First-principles data

Si-rich hydrogenated amorphous silicon nitride (a-SiN:H, 13 at.% H, Si52N56H16 supercell), reaction Si-Si + H2 → Si-H + H-Si of one molecule with one Si-Si bond, mean over 3 typical bonds; r²SCAN+rVV10 (remark: barely checked against measurements; the glass is a bond-switching model; probably about 0.2 eV too low, to judge by coupled cluster on molecules; at some sites a higher saddle may lie on the way); transition-state energy (relative to the free gas and the empty glass): 2.41 eV; activation barrier (from the molecule's lowest state beside the bond): 1.91 eV
phosphosilicate glass (P/Si molar ratio 0.125, simulated as Si32P4O74), reaction Si-O + CH3OH → Si-OCH3 + H-O of one molecule with one Si-O bond, at one 1.61 Å bond picked as typical, with the attacked Si bonded to 4 O, and the leaving O to 2 Si at an angle of 162° to the bond; PBE0-D3(BJ) on r²SCAN+rVV10 geometries (remark: barely checked against measurements; the glass is a bond-switching model; probably about 0.2 eV too low, to judge by coupled cluster on molecules); transition-state energy (relative to the free gas and the empty glass): 1.71 eV; activation barrier (from the molecule's lowest state beside the bond): 2.12 eV
WO3 with an amorphous structure, reaction W-O + HF → W-F + H-O of one molecule with one W-O bond, at one 1.69 Å bond picked as typical, with the attacked W bonded to 6 O, and the leaving O to 1 W; PBE0-D3(BJ) on r²SCAN+rVV10 geometries (remark: barely checked against measurements; a learned potential made the glass; its cells are open ones, with large voids; probably about 0.2 eV too low, to judge by coupled cluster on molecules; the search is unsure in glasses with a metal; the attacked bond doesn't fully break); transition-state energy (relative to the free gas and the empty glass): 0.82 eV; activation barrier (from the molecule's lowest state beside the bond): 1.19 eV
GeO2 with an amorphous structure, reaction Ge-O + HBr → Ge-Br + H-O of one molecule with one Ge-O bond, lowest found in a search over such bonds; rev-vdW-DF2 on r²SCAN+rVV10 geometries (remark: barely checked against measurements; a learned potential made the glass; probably about 0.2 eV too low, to judge by coupled cluster on molecules; the attacked bond doesn't fully break; a higher saddle may lie on the way); transition-state energy (relative to the free gas and the empty glass): -0.03 eV
amorphous Si2N2O with 1.7 NH2, 3.4 OH and 3.4 NH per nm², etch step (*NH)2(*O)SiF + HCl(g) → (*NH)2SiClF + *OH (HCl breaking the Si-O back bond), at the Si that starts bonded to F at 1.59, O at 1.64, N at 1.69 and N at 1.71 Å, whose 1.64 Å bond breaks, 1.18 nm² cell; rev-vdW-DF2//r²SCAN+rVV10 (remark: r2SCAN+rVV10 missed its lab check on barriers; a higher saddle may lie on the way; its edge-sharing tetrahedra may be unusually reactive; one patch of a glass that a learned potential made; one site of one small amorphous model; the surface is metastable, as it has a lower form); transition-state energy (relative to the separated reactants): 0.94 eV; reverse barrier: 1.09 eV
(110) surface of germanium with one H atop every top-layer Ge atom, etch step (*Ge)(*GeH)2GeI + I(g) → (*GeH)2GeI2 + *Ge• (I• breaking the Ge-Ge back bond), 1.36 nm² cell; HSE06-D3(BJ)//r²SCAN+rVV10 (remark: this method missed its lab check on barriers; its electronic state is in doubt; semilocal DFT tends to lower or remove radicals' barriers; without the halogen atom's spin-orbit coupling); transition-state energy (relative to the separated reactants): -0.09 eV
amorphous Zn2SiO4, reaction Si-O + NH3 → Si-NH2 + H-O of one molecule with one Si-O bond, lowest found in a search over such bonds; PBE0-D3(BJ) on r²SCAN+rVV10 geometries (remark: barely checked against measurements; a learned potential made the glass; probably about 0.2 eV too low, to judge by coupled cluster on molecules; the search is unsure in glasses with a metal; includes a lasting rearrangement of the glass); transition-state energy (relative to the free gas and the empty glass): 0.23 eV
hydroxylated monoclinic HfO2 (-111) with terminal OH, bridging OH and H2O densities of 2.3, 2.3 and 2.3 nm⁻² respectively, reaction O-H* + InMe3 → O-InMe2* + CH4 (first ligand exchange), 1.31 nm² cell; RPBE//r²SCAN+rVV10 (remark: r2SCAN+rVV10 missed its lab check on barriers); transition-state energy (relative to the separated reactants): 0.85 eV; reverse barrier (from the adsorbed products): 2.07 eV
amorphous As2Se3, reaction Se-Se + H2O → Se-OH + H-Se of one molecule with one Se-Se bond, at one 2.36 Å bond picked for a low product, with the attacked Se bonded to 1 Se and 1 As, and the leaving Se to 1 Se and 1 As at an angle of 108° to the bond; PBE0-D3(BJ) on r²SCAN+rVV10 geometries (remark: barely checked against measurements; a learned potential made the glass; other bonds change too; probably about 0.2 eV too low, to judge by coupled cluster on molecules; the highest of 2 saddles; a higher saddle may lie on the way); transition-state energy (relative to the free gas and the empty glass): 2.04 eV; activation barrier (from the molecule's lowest state beside the bond): 2.54 eV
Si(100)(2×1)-F, one F atop each dimer atom, etch step (*Si)SiF3 + Br(g) → *Si• + SiBrF3(g) (Br• breaking the last Si-Si back bond; once the site has reacted with 2 F2), 1.18 nm² cell; HSE06-D3(BJ)//r²SCAN+rVV10 with a CCSD(T) cluster correction (remark: this method missed its lab check on barriers; a barrierless path may exist; its electronic state is in doubt; semilocal DFT tends to lower or remove radicals' barriers; without the halogen atom's spin-orbit coupling); transition-state energy (relative to the separated reactants): 0.54 eV
Si30C10O55H30 supercell representing OSG (SiCOH) with 1 terminal methyl per 3 Si, reaction Si-O + H2S → Si-SH + H-O of one molecule with one Si-O bond, lowest found in a search over such bonds; PBE0-D3(BJ) on r²SCAN+rVV10 geometries (remark: barely checked against measurements; the glass is a bond-switching model; probably about 0.2 eV too low, to judge by coupled cluster on molecules); transition-state energy (relative to the free gas and the empty glass): 1.12 eV
a-SiC:H (42 at.% H, Si40C44H60), reaction Si-CH3 + HBr → Si-Br + CH4 of one molecule with one Si-CH3 bond, at one 1.86 Å bond picked as typical, with the attacked Si bonded to 4 C, and the leaving C to 3 H and 1 Si at angles of 107°, 113° and 114° to the bond; r²SCAN on r²SCAN+rVV10 geometries (remark: barely checked against measurements; the glass is a bond-switching model; probably about 0.2 eV too low, to judge by coupled cluster on molecules; the highest of 2 saddles); transition-state energy (relative to the free gas and the empty glass): 2.00 eV; activation barrier (from the molecule's lowest state beside the bond): 1.57 eV
a-SiOCN (11 at.% H, Si40O40N18C10H14 supercell), reaction Si-C + HCl → Si-Cl + H-C of one molecule with one Si-C bond, at one 1.88 Å bond picked as typical, with the attacked Si bonded to 2 O, 1 N and 1 C, and the leaving C to 4 Si at angles of 105°, 111° and 122° to the bond; r²SCAN+rVV10 (remark: barely checked against measurements; the glass is a bond-switching model; probably about 0.2 eV too low, to judge by coupled cluster on molecules; the highest of 2 saddles; a higher saddle may lie on the way); transition-state energy (relative to the free gas and the empty glass): 1.73 eV; activation barrier (from the molecule's lowest state beside the bond): 2.20 eV
dried amorphous SiO2, with strained, exposed Si and 1.4 free OH per nm², reaction O-H* + InMe3 → O-InMe2* + CH4 (first ligand exchange), 1.45 nm² cell; r²SCAN+rVV10 (remark: this method missed its lab check on barriers; one patch of a glass that a learned potential made); transition-state energy (relative to the separated reactants): -0.39 eV; reverse barrier (from the adsorbed products): 1.49 eV
ZnSnO3 with an amorphous structure, reaction Zn-O + NH3 → Zn-NH2 + H-O of one molecule with one Zn-O bond, at one 2.09 Å bond picked as typical, with the attacked Zn bonded to 4 O, and the leaving O to 2 Sn and 1 Zn at angles of 95° and 140° to the bond; rev-vdW-DF2 on r²SCAN+rVV10 geometries (remark: barely checked against measurements; a learned potential made the glass; other bonds change too; probably about 0.2 eV too low, to judge by coupled cluster on molecules; the search is unsure in glasses with a metal); transition-state energy (relative to the free gas and the empty glass): 1.90 eV; activation barrier (from the molecule's lowest state beside the bond): 0.44 eV
FSG dielectric (SiOF) with [F] = 7 at.% (Si36F8O68), reaction Si-F + H2S → Si-SH + HF of one molecule with one Si-F bond, at one 1.58 Å bond picked for a low transition state and for a low product, with the attacked Si bonded to 1 F and 3 O, and the leaving F to 1 Si; r²SCAN+rVV10 (remark: barely checked against measurements; the glass is a bond-switching model; probably about 0.2 eV too low, to judge by coupled cluster on molecules); transition-state energy (relative to the free gas and the empty glass): 1.46 eV; activation barrier (from the molecule's lowest state beside the bond): 1.86 eV
Si4O5N2 with an amorphous structure, reaction Si-N + H2 → Si-H + H-N of one molecule with one Si-N bond, lowest found in a search over such bonds; rev-vdW-DF2 on r²SCAN+rVV10 geometries (remark: barely checked against measurements; a learned potential made the glass; probably about 0.2 eV too low, to judge by coupled cluster on molecules); transition-state energy (relative to the free gas and the empty glass): 1.37 eV
sp²-bonded amorphous phase of BN, reaction B-N + H2S → B-SH + H-N of one molecule with one B-N bond, at one 1.46 Å bond picked as typical, with the attacked B bonded to 3 N, and the leaving N to 3 B at angles of 121° and 129° to the bond; rev-vdW-DF2 on r²SCAN+rVV10 geometries (remark: barely checked against measurements; the glass is a bond-switching model; probably about 0.2 eV too low, to judge by coupled cluster on molecules); transition-state energy (relative to the free gas and the empty glass): 1.28 eV; activation barrier (from the molecule's lowest state beside the bond): 1.81 eV